Computed values

formula; system; theory; remark; result
Hf₀.₅Zr₀.₅O₂ (Pca2₁) doped with Ce at 6.25% of the cation sublattice; uniform switching with polar-spacer interchange, (001) film, ε_biax = -2%, one quasirandom Hf₁₅Zr₁₅Ce₂O₆₄ cell; r2SCAN; not checked against measurements; "ΔEsw (switching barrier) 52.3 meV per formula unit; energy of the switched state referenced to the as-built state, dopants staying on the same sites -0.5 meV per formula unit; Ps = ΔP/2 along the c axis 55.8 μC/cm2"
polar o-ZrO₂ co-doped with cation-site Y (3.12%) and anion-site F (1.56%); zero stress, single Zr₃₁YO₆₃F SQS cell, homogeneous polarization switching with polar and spacer layers interchanged; PBEsol; not checked against measurements; "ΔEsw (switching barrier) 47.7 meV per formula unit; energy of the switched state referenced to the as-built state, dopants staying on the same sites 16.3 meV per formula unit; Ps = ΔP/2 along the c axis 52.9 μC/cm2"
polar orthorhombic (Pca21) HfO2 with Si on 6.25% of the cation sites; (111) film at -1% biaxial strain, one quasi-random Hf30Si2O64 cell, uniform polarization reversal through the tetragonal structure; r2SCAN+rVV10; "not checked against measurements; the tetragonal structure is distorted"; "ΔEsw (switching barrier) 28.1 meV per formula unit; energy of the switched state referenced to the as-built state, dopants staying on the same sites 11.4 meV per formula unit; Ps = ΔP/2 along the c axis 40.3 μC/cm2; spontaneous polarization along the film normal 23.9 μC/cm2"
polar orthorhombic (Pca21) ZrO2 with Y on 3.12% of the cation sites, Sc on 3.12% of the cation sites and compensating vacancies on 1.56% of the O sites; stress-free, one quasi-random Zr30YScO63 cell, uniform polarization reversal through the tetragonal structure; LDA; not checked against measurements; "ΔEsw (switching barrier) 26.8 meV per formula unit; energy of the switched state referenced to the as-built state, dopants staying on the same sites 7.2 meV per formula unit; Ps = ΔP/2 along the c axis 51.5 μC/cm2"
ZrO₂, polar orthorhombic Pca21 structure, O sublattice 4.69% vacant with no charge compensation; tetragonal-phase-mediated homogeneous ferroelectric switching, Zr₃₂O₆₁ supercell, zero external stress; r2SCAN; not checked against measurements; "ΔEsw (switching barrier) 41.7 meV per formula unit; energy of the switched state referenced to the as-built state, dopants staying on the same sites 0.0 meV per formula unit; Ps = ΔP/2 along the c axis 54.7 μC/cm2"
ZnO (wurtzite), Cd content 4.17% of cation sites; stress-free, single Zn₄₆Cd₂O₄₈ special quasirandom structure, collective polarization reversal through the hexagonal-BN-like intermediate; PBEsol; not checked against measurements; "ΔEsw (switching barrier) 120.7 meV per formula unit; energy of the switched state referenced to the as-built state, dopants staying on the same sites 0.0 meV per formula unit; Ps = ΔP/2 along the c axis 84.8 μC/cm2"
wurtzite GaN co-doped with Mg (8.33% of cation sites) and Si (8.33% of cation sites); stress-free, single Ga₄₀Mg₄Si₄N₄₈ special quasirandom structure, collective polarization reversal through the hexagonal-BN-like intermediate; HSE06 on r2SCAN+rVV10 geometries; not checked against measurements; ΔEsw (switching barrier) 443.5 meV per formula unit
polar Pca2₁ phase of Hf₀.₅Zr₀.₅O₂ with 3.12 cat.% Ca and compensating vacancies on 1.56% of O sites; uniform switching with polar-spacer interchange, (001) film, ε_biax = +2%, one quasirandom Zr₁₆Hf₁₅CaO₆₃ cell; r2SCAN+rVV10; "not checked against measurements; the path passes a structure below both polar states"; ΔEsw (switching barrier) 16.7 meV per formula unit
polar Pca2₁ phase of Hf₀.₅Zr₀.₅O₂ with 9.38 cat.% Ni and compensating vacancies on 4.69% of O sites; zero stress, one Zr₁₅Hf₁₄Ni₃O₆₁ SQS supercell, best unconstrained minimum-energy path found for switching 32 f.u.; HSE06 on r2SCAN+rVV10 geometries; not checked against measurements; ΔEsw (switching barrier) 51.3 meV per formula unit
HfO₂ (Pca2₁) doped with Ti at 9.38% of the cation sublattice; zero stress, single Hf₂₉Ti₃O₆₄ SQS, homogeneous polarization switching via the tetragonal phase; r2SCAN; "not checked against measurements; the tetragonal structure is distorted"; "ΔEsw (switching barrier) 62.7 meV per formula unit; energy of the switched state referenced to the as-built state, dopants staying on the same sites 3.9 meV per formula unit; Ps = ΔP/2 along the c axis 49.4 μC/cm2"
polar Pca2₁ phase of Hf₀.₅Zr₀.₅O₂ with 6.25 cat.% Y and compensating vacancies on 1.56% of O sites; uniform cation-plane-crossing switching path through Pbcm (oxygen crosses), (111) film, ε_biax = +3%, one quasirandom Hf₁₅Zr₁₅Y₂O₆₃ cell; r2SCAN; not checked against measurements; "ΔEsw (switching barrier) 181.5 meV per formula unit; energy of the switched state referenced to the as-built state, dopants staying on the same sites -5.1 meV per formula unit; Ps = ΔP/2 along the c axis 76.6 μC/cm2"
polar orthorhombic (Pca21) HfO2 with Sn on 12.5% of the cation sites; stress-free, one quasi-random Hf28Sn4O64 cell, uniform polarization reversal through the tetragonal structure; HSE06 on r2SCAN+rVV10 geometries; "not checked against measurements; the tetragonal structure is no minimum here, so the path may pass by others"; ΔEsw (switching barrier) 69.1 meV per formula unit
polar Pca2₁ phase of Hf₀.₅Zr₀.₅O₂ with 3.12 cat.% Co and compensating vacancies on 1.56% of O sites; fully relaxed, one Zr₁₆Hf₁₅CoO₆₃ SQS, uniform shift-across (SA) switching path through Pbcm, O passing through the cation planes; r2SCAN; not checked against measurements; "ΔEsw (switching barrier) 154.0 meV per formula unit; energy of the switched state referenced to the as-built state, dopants staying on the same sites 0.6 meV per formula unit; Ps = ΔP/2 along the c axis 67.6 μC/cm2"
polar orthorhombic (Pca21) ZrO2 with Ca on 3.12% of the cation sites and compensating vacancies on 1.56% of the O sites; (111) film at -1% biaxial strain, one quasi-random Zr31CaO63 cell, lowest unconstrained path found for polarization reversal in 32 formula units; LDA; not checked against measurements; ΔEsw (switching barrier) 22.5 meV per formula unit
polar Pca2₁ phase of HfO₂ with 3.12 cat.% Ba and compensating vacancies on 1.56% of O sites; zero stress, single Hf₃₁BaO₆₃ SQS, homogeneous polarization switching via the tetragonal phase; LDA; not checked against measurements; "ΔEsw (switching barrier) 78.3 meV per formula unit; energy of the switched state referenced to the as-built state, dopants staying on the same sites 49.7 meV per formula unit; Ps = ΔP/2 along the c axis 51.3 μC/cm2"
wurtzite polymorph of GaN; film orientation (0001), 0% biaxial strain, lowest unconstrained path located for switching 48 formula units; r2SCAN+rVV10; not checked against measurements; ΔEsw (switching barrier) 128.0 meV per formula unit
polar orthorhombic (Pca21) HfO2 with Cd on 6.25% of the cation sites and compensating vacancies on 3.12% of the O sites; stress-free, one quasi-random Hf30Cd2O62 cell, uniform polarization reversal with the polar and spacer layers swapping roles; PBEsol; not checked against measurements; "ΔEsw (switching barrier) 70.4 meV per formula unit; energy of the switched state referenced to the as-built state, dopants staying on the same sites 40.2 meV per formula unit; Ps = ΔP/2 along the c axis 49.1 μC/cm2"
polar Pca2₁ phase of HfO₂ with 3.12 cat.% Cd and compensating vacancies on 1.56% of O sites; fully relaxed, one Hf₃₁CdO₆₃ SQS, uniform shift-across (SA) switching path through Pbcm, O passing through the cation planes; r2SCAN+rVV10; not checked against measurements; "ΔEsw (switching barrier) 164.5 meV per formula unit; energy of the switched state referenced to the as-built state, dopants staying on the same sites 0.0 meV per formula unit; Ps = ΔP/2 along the c axis 66.0 μC/cm2"
polar Pca2₁ phase of HfO₂ with 6.25 cat.% In and compensating vacancies on 1.56% of O sites; zero stress, single Hf₃₀In₂O₆₃ SQS, homogeneous polarization switching via the tetragonal phase; LDA; not checked against measurements; "ΔEsw (switching barrier) 59.0 meV per formula unit; energy of the switched state referenced to the as-built state, dopants staying on the same sites -0.8 meV per formula unit; Ps = ΔP/2 along the c axis 52.7 μC/cm2"
ZrO₂ (Pca2₁) doped with Ti at 6.25% of the cation sublattice; (001)-oriented film at -1% epitaxial strain, biaxial, one Zr₃₀Ti₂O₆₄ special quasirandom structure, uniform switching through the t-phase; PBEsol; not checked against measurements; "ΔEsw (switching barrier) 42.1 meV per formula unit; energy of the switched state referenced to the as-built state, dopants staying on the same sites 2.5 meV per formula unit; Ps = ΔP/2 along the c axis 58.1 μC/cm2"
Hf₀.₅Zr₀.₅O₂ (Pca2₁) doped with Sn at 12.5% of the cation sublattice; zero stress, single Hf₁₄Zr₁₄Sn₄O₆₄ SQS cell, homogeneous polarization switching with polar and spacer layers interchanged; HSE06 on r2SCAN+rVV10 geometries; "not checked against measurements; may be too low, as this method's own top may lie elsewhere"; ΔEsw (switching barrier) 8.0 meV per formula unit
Ga₀.₇₅Sc₀.₂₅N (wurtzite), Y content 16.7% of cation sites; zero stress, one Ga₂₈Sc₁₂Y₈N₄₈ SQS supercell, best unconstrained minimum-energy path found for switching 48 f.u.; r2SCAN+rVV10; not checked against measurements; ΔEsw (switching barrier) 60.6 meV per formula unit
polar Pca2₁ phase of ZrO₂ with 6.25 cat.% Al and 6.25 cat.% Ta; zero stress, single Zr₂₈Al₂Ta₂O₆₄ SQS cell, homogeneous polarization switching with polar and spacer layers interchanged; r2SCAN+rVV10; "not checked against measurements; the band's highest image may be no saddle; another path to the same state is lower"; ΔEsw (switching barrier) 60.0 meV per formula unit
AlN (wurtzite), Sc content 16.7% of cation sites; uniform switching path through layered-hexagonal, (0001) film, ε_biax = +2%, one quasirandom Al₄₀Sc₈N₄₈ cell; r2SCAN; not checked against measurements; "ΔEsw (switching barrier) 203.3 meV per formula unit; energy of the switched state referenced to the as-built state, dopants staying on the same sites 0.8 meV per formula unit"
AlN (wurtzite), B content 16.7% of cation sites; uniform switching path through layered-hexagonal, (0001) film, ε_biax = +2%, one quasirandom Al₄₀B₈N₄₈ cell; LDA; not checked against measurements; "ΔEsw (switching barrier) 284.9 meV per formula unit; energy of the switched state referenced to the as-built state, dopants staying on the same sites 1.5 meV per formula unit"
polar Pca2₁ phase of HfO₂ with 3.12 cat.% Mn and compensating vacancies on 1.56% of O sites; zero stress, single Hf₃₁MnO₆₃ SQS cell, homogeneous polarization switching with polar and spacer layers interchanged; LDA; "not checked against measurements; another path to the same state is lower"; ΔEsw (switching barrier) 140.8 meV per formula unit
Pca21-phase Hf₀.₅Zr₀.₅O₂ doped with 12.5% Gd and 6.25% Ce (cation-site basis) and containing 3.12% compensating O vacancies (O-site basis); fully relaxed, one Hf₁₃Zr₁₃Gd₄Ce₂O₆₂ SQS, uniform shift-across (SA) switching path through Pbcm, O passing through the cation planes; r2SCAN; "not checked against measurements; the polar phase is strongly distorted; a more distorted form of the stress-free polar phase is lower"; "ΔEsw (switching barrier) 137.7 meV per formula unit; energy of the switched state referenced to the as-built state, dopants staying on the same sites 54.4 meV per formula unit; Ps = ΔP/2 along the c axis 75.3 μC/cm2"
polar Pca2₁ phase of HfO₂ with 6.25 cat.% Co and compensating vacancies on 3.12% of O sites; zero stress, single Hf₃₀Co₂O₆₂ SQS, homogeneous polarization switching via the tetragonal phase; LDA; not checked against measurements; "ΔEsw (switching barrier) 48.6 meV per formula unit; energy of the switched state referenced to the as-built state, dopants staying on the same sites 16.9 meV per formula unit; Ps = ΔP/2 along the c axis 49.0 μC/cm2"
Al₀.₇₅Sc₀.₂₅N (wurtzite), Ga content 33.3% of cation sites; stress-free, single Al₂₀Ga₁₆Sc₁₂N₄₈ special quasirandom structure, collective polarization reversal through the hexagonal-BN-like intermediate; PBEsol; not checked against measurements; "ΔEsw (switching barrier) 171.5 meV per formula unit; energy of the switched state referenced to the as-built state, dopants staying on the same sites 3.0 meV per formula unit"
Al₀.₆₇Sc₀.₃₃N (wurtzite), La content 12.5% of cation sites; zero stress, one Al₂₆Sc₁₆La₆N₄₈ SQS supercell, best unconstrained minimum-energy path found for switching 48 f.u.; r2SCAN+rVV10; not checked against measurements; ΔEsw (switching barrier) 38.3 meV per formula unit
polar o-phase of HfO₂ (Pca2₁); film orientation (001), biaxial strain 0%, switching mode uniform, path via tetragonal; LDA; not checked against measurements; "ΔEsw (switching barrier) 83.2 meV per formula unit; Ps = ΔP/2 along the c axis 56.8 μC/cm2"
AlN (wurtzite), Gd content 33.3% of cation sites; (0001) film biaxially strained by +1%, one Al₃₂Gd₁₆N₄₈ SQS, P reversal in 48 f.u., lowest path found, path unconstrained; LDA; not checked against measurements; ΔEsw (switching barrier) 35.4 meV per formula unit